Al2Sc [Fd-3m, cubic], Sc interstitial, one host Al atom pushed out of its lattice position | r²SCAN | Ω_rel (supercell size: 192 sites): 35.6 Å3 | shortest defect–Al distance: 2.76 angstrom
3C-silicon carbide [F-43m, cubic], Ge-on-Si substitution, global-minimum configuration found for each charge state | DD-r2SCAN (remark: not checked against measurements) | V_rel (q = 0): 2.9 Å3 | biaxial strain coefficient of the formation energy, (001) plane, tensile strain positive, charge state q = 0: -57 meV/% | strain coefficient of the formation energy for uniaxial stress along [110], tension positive, charge state q = 0: -30 meV/%
osmium monosilicide [Pm-3m, cubic], vacant Os site | r²SCAN | Ω_rel (supercell size: 216 sites): -5.6 Å3 | vacancy-to-nearest-Si distance: 2.39 angstrom
cubic indium sesquioxide, O interstitial next to an O interstitial, global-minimum configuration found for each charge state | r²SCAN (remark: the pair may not be bound; not checked against measurements) | relaxation volume ΔV_rel of the +2 charge state, Fermi energy at the valence band edge: 18.6 Å3 | ΔV_rel (q = +2, EF = EC): 29.4 Å3 | (dE_f/dε_∥)_min over orientations, (001) biaxial strain, tension positive, q = +2, EF = E_VBM: -240 meV/% | (dE_f/dε_∥)_max over orientations, (001) biaxial strain, tension positive, q = +2, EF = E_VBM: -118 meV/% | rate of change of the formation energy with uniaxial-stress tensile strain along [110], q = +2, Fermi energy at the valence band edge, lowest value over orientations: -116 meV/% | max. dE_f/dε over orientations (uniaxial stress ∥ [110], tensile ε > 0, q = +2, EF = E_VBM): -12 meV/%
InGaZnO4 [P2/m], Hg on Ga's site, with its cations ordered, in its lowest form at each charge | HSE06 (remark: not checked against measurements) | relaxation volume ΔV_rel of the -1 charge state, Fermi energy at the valence band edge: 12.8 Å3 | ΔV_rel (q = -1, EF = EC): 9.1 Å3 | sensitivity of the defect formation energy to biaxial tensile strain in the (001) plane, charge state -1, electron chemical potential at the VBM: -149 meV/% | formation energy change per unit tensile strain under [100] uniaxial stress, q = -1, EF at the valence band maximum: -22 meV/%
wurtzite BeO [P63mc], interstitial H, in its lowest form at each charge | DD-r2SCAN (remark: not checked against measurements) | relaxation volume ΔV_rel of the -1 charge state, Fermi energy at the valence band edge: 6.6 Å3 | ΔV_rel (q = -1, EF = EC): -1.6 Å3 | sensitivity of the defect formation energy to biaxial tensile strain in the (001) plane, charge state -1, electron chemical potential at the VBM: -174 meV/% | formation energy change per unit tensile strain under [100] uniaxial stress, q = -1, EF at the valence band maximum: -66 meV/%
silicon, substitutional Zn impurity next to a substitutional As impurity, global-minimum configuration found for each charge state | r²SCAN (remark: the spin is unsure) | relaxation volume ΔV_rel of the +1 charge state, Fermi energy at the valence band edge: 4.4 Å3 | ΔV_rel (q = +1, EF = EC): 1.6 Å3 | sensitivity of the defect formation energy to biaxial tensile strain in the (001) plane, charge state +1, electron chemical potential at the VBM: -34 meV/% | rate of change of the formation energy with uniaxial-stress tensile strain along [110], q = +1, Fermi energy at the valence band edge, lowest value over orientations: -42 meV/% | max. dE_f/dε over orientations (uniaxial stress ∥ [110], tensile ε > 0, q = +1, EF = E_VBM): 10 meV/%
HfO2 [Pca21], C on O's site, in its lowest form at each charge | r²SCAN (remark: not checked against measurements) | relaxation volume ΔV_rel of the +1 charge state, Fermi energy at the valence band edge: 3.5 Å3 | ΔV_rel (q = +1, EF = EC): 5.3 Å3
HZO [Pc, monoclinic], In interstitial, ordered alloy, lowest-energy configuration along the migration path | r²SCAN (remark: a rival form or path lies close; not checked against measurements) | relaxation volume ΔV_rel of the +1 charge state, Fermi energy at the valence band edge: 20.2 Å3 | ΔV_rel (q = +1, EF = EC): 22.3 Å3
monoclinic zirconium oxide, O interstitial, global-minimum configuration found for each charge state | r²SCAN (remark: not checked against measurements) | relaxation volume ΔV_rel of the -2 charge state, Fermi energy at the valence band edge: 3.6 Å3 | ΔV_rel (q = -2, EF = EC): 3.3 Å3 | sensitivity of the defect formation energy to biaxial tensile strain in the (001) plane, charge state -2, electron chemical potential at the VBM: 23 meV/% | formation energy change per unit tensile strain under [100] uniaxial stress, q = -2, EF at the valence band maximum: -13 meV/%
gallium(III) nitride, Ge-on-N substitution, global-minimum configuration found for each charge state | r²SCAN (remark: not checked against measurements) | relaxation volume ΔV_rel of the -1 charge state, Fermi energy at the valence band edge: 19.3 Å3 | ΔV_rel (q = -1, EF = EC): 13.6 Å3 | sensitivity of the defect formation energy to biaxial tensile strain in the (001) plane, charge state -1, electron chemical potential at the VBM: -323 meV/% | formation energy change per unit tensile strain under [100] uniaxial stress, q = -1, EF at the valence band maximum: -109 meV/%
zinc(II) oxide, Mg-on-Zn substitution, global-minimum configuration found for each charge state | HSE06 (remark: not checked against measurements) | V_rel (q = 0): -0.3 Å3 | biaxial strain coefficient of the formation energy, (001) plane, tensile strain positive, charge state q = 0: -3 meV/% | strain coefficient of the formation energy for uniaxial stress along [100], tension positive, charge state q = 0: -1 meV/%
cobalt disilicide [Fm-3m, cubic], substitutional O (O_Co) in the off-centre configuration | r²SCAN | Ω_rel (supercell size: 192 sites): 5.2 Å3 | shortest defect–Si distance: 1.72 angstrom | distance of the O defect atom from the centre of its site: 1.00 angstrom | Bader charge on the O point-defect atom: -1.68 e
aluminum nitride, Os-on-Al substitution, global-minimum configuration found for each charge state | DD-r2SCAN (remark: not checked against measurements) | relaxation volume ΔV_rel of the -1 charge state, Fermi energy at the valence band edge: 6.5 Å3 | ΔV_rel (q = -1, EF = EC): -0.5 Å3 | sensitivity of the defect formation energy to biaxial tensile strain in the (001) plane, charge state -1, electron chemical potential at the VBM: -376 meV/% | formation energy change per unit tensile strain under [100] uniaxial stress, q = -1, EF at the valence band maximum: -134 meV/%
Mo [Im-3m], As on Mo's site | r²SCAN | Ω_rel (supercell size: 216 sites): -1.6 Å3 | shortest defect–Mo distance: 2.75 angstrom | Bader charge on the As point-defect atom: -0.84 e
θ-CuAl2 [I4/mcm], Si on Al's site | r²SCAN (remark: not checked against measurements) | relaxation volume ΔV_rel: -1.7 Å3 | formation energy sensitivity to equibiaxial tensile strain in the (001) plane, ∂E_form/∂ε: 50 meV/% | ∂E_form/∂ε for [100] uniaxial loading with free lateral relaxation, tensile strain positive: 16 meV/%